Crystal, Symmetry, Method, Result
Sr2(NO3)(OH)3, P-62m, r²SCAN, me* (DOS) 2.8 m_0; Nc at 300 K 1.1e+20 per cm³; E_CB2 − E_CB1 4.32 eV; hole eff. mass 5.7 m_0; density of states effective mass of holes 12 m_0; VB effective density of states at 300 K 1.1e+21 per cm³
C2H6N4O4PRb, Fdd2, r²SCAN+rVV10, me* (DOS) 19 m_0; Nc at 300 K 2.1e+21 per cm³; E_CB2 − E_CB1 0.00 eV; hole eff. mass 19 m_0; density of states effective mass of holes 15 m_0; VB effective density of states at 300 K 1.5e+21 per cm³
Ba3In2O5Cl2, I4/mmm, r²SCAN, me* (DOS) 0.36 m_0; Nc at 300 K 5.5e+18 per cm³; E_CB2 − E_CB1 0.97 eV; hole eff. mass 0.85 m_0; density of states effective mass of holes 2.4 m_0; VB effective density of states at 300 K 9.2e+19 per cm³
Cs2TaI4Cl2, C2/m, r²SCAN+rVV10, me* (DOS) 4.3 m_0; Nc at 300 K 2.2e+20 per cm³; energy difference from the first conduction band to the next with the same spin 0.05 eV; hole eff. mass 6.1 m_0; density of states effective mass of holes 6.6 m_0; VB effective density of states at 300 K 4.2e+20 per cm³
RbCoF4, P-1, r²SCAN+U, me* (DOS) 39 m_0; Nc at 300 K 6.1e+21 per cm³; energy difference from the first conduction band to the next with the same spin 0.01 eV; density of states effective mass of holes 28 m_0; VB effective density of states at 300 K 3.6e+21 per cm³; separation of the two highest valence bands in the VBM spin channel 0.03 eV
C6H16Cl4N2O4Pd, P-1, r²SCAN+rVV10, me* (DOS) 9.2 m_0; Nc at 300 K 7e+20 per cm³; E_CB2 − E_CB1 1.94 eV; hole eff. mass 29 m_0; density of states effective mass of holes 17 m_0; VB effective density of states at 300 K 1.8e+21 per cm³
Li7UO6, R3, r²SCAN+U, me* (DOS) 2.4 m_0; Nc at 300 K 9.4e+19 per cm³; energy difference from the first conduction band to the next with the same spin 0.10 eV; separation between Ec↑ and Ec↓ 0.11 eV; density of states effective mass of holes 26 m_0; VB effective density of states at 300 K 3.4e+21 per cm³
YInGeS4, P21, r²SCAN+rVV10, me* (DOS) 1.6 m_0; Nc at 300 K 5.3e+19 per cm³; E_CB2 − E_CB1 0.42 eV; hole eff. mass 0.72 m_0; density of states effective mass of holes 1.6 m_0; VB effective density of states at 300 K 4.9e+19 per cm³
K3CmSb2O6, P-3m1, r²SCAN, me* (DOS) 1.2 m_0; Nc at 300 K 3.3e+19 per cm³; energy difference from the first conduction band to the next with the same spin 0.14 eV; hole eff. mass 3.2 m_0; density of states effective mass of holes 3.9 m_0; VB effective density of states at 300 K 1.9e+20 per cm³
CsRbSn2Bi2, P3m1, r²SCAN+rVV10, me* (DOS) 0.37 m_0; Nc at 300 K 5.6e+18 per cm³; E_CB2 − E_CB1 0.30 eV; hole eff. mass 0.19 m_0; density of states effective mass of holes 0.65 m_0; VB effective density of states at 300 K 1.3e+19 per cm³
MoSAt, F-43m, r²SCAN+rVV10, me* (DOS) 1.1 m_0; Nc at 300 K 2.9e+19 per cm³; E_CB2 − E_CB1 0.70 eV; hole eff. mass 1.4 m_0; density of states effective mass of holes 2.6 m_0; VB effective density of states at 300 K 1e+20 per cm³
Sr3HoRhO6, R-3c, r²SCAN, me* (DOS) 14 m_0; Nc at 300 K 1.3e+21 per cm³; E_CB2 − E_CB1 0.00 eV; hole eff. mass 5.1 m_0; density of states effective mass of holes 10 m_0; VB effective density of states at 300 K 8.3e+20 per cm³